Simulation summary

At the r²SCAN level, Cs₄BeAs₂ (R-3m) shows a lowest zone-center optical phonon frequency (negative if imaginary) of 31.82 1/cm, a mean clamped-ion dielectric constant of 4.564 and a polarization-averaged long-wavelength refractive index of 2.136. According to r²SCAN, KAlTe₂ (I-42d) has an effective mass of electrons of 0.27 m₀. At the PBEsol level, BaRu2SiP (I4mm) (remark: without LO-TO splitting) shows a highest optical phonon frequency at Γ of 393 1/cm. At the PBEsol level, BeZn₃S₂Se₂ (Cmm2) (-0.5% biaxial strain in the (001) plane) (remark: without LO-TO splitting) shows a highest optical phonon frequency at Γ of 489 1/cm. According to PBEsol, rock-salt GaN (Fm-3m) (+3% biaxial strain in the (110) plane) (remark: doubtful: two programs disagree under PBEsol) has a lowest zone-center optical phonon frequency (negative if imaginary) of -32.98 1/cm. At the rSCAN level, In (Cmcm) (remark: doubtful: the k-mesh, or the interpolation on it, may be too coarse) shows a density of electronic states g(E) within roughly 0.2 eV on either side of the Fermi level of 0.461 states/eV per atom. According to HSE06, MnGaSi (I4/mmm) (+2% biaxial strain in the (001) plane, other dimensions held) has a density of electronic states g(E) within roughly 0.2 eV on either side of the Fermi level of 0.202 states/eV per atom, a strain energy per atom of 12.29 meV per atom and an average in-plane stress (σxx + σyy)/2 (tensile > 0) of 7.132 GPa. At the PBEsol level, La₂CuAl (Pmm2) shows a lowest zone-center optical phonon frequency (negative if imaginary) of 62.45 1/cm.